Computed values

Formula	Symmetry	Functional	Remark	Result
KV$_2$P$_2$	I4/mmm, tetragonal	DFT (r2SCAN)	-	formation energy -0.7 eV/atom
CaTiSi$_2$O$_6$	C2/c, monoclinic	DFT (r2SCAN)	-	largest atomic moment 1.19 μB; magnetisation 0.00 T; lead of parallel spins over the best other order -54 meV per magnetic atom
ErRhIn	P$\bar{6}$2m, hexagonal	DFT (PBE)	4f levels left out	theoretical band gap 0.0 eV
Ti$_2$NbRh	Fm$\bar{3}$m, cubic	DFT (r2SCAN)	-	largest atomic moment 0.60 μB; magnetisation 0.21 T; size of the spin polarisation at Fermi level 23 %; lead of parallel spins over the best other order 1.4 meV per magnetic atom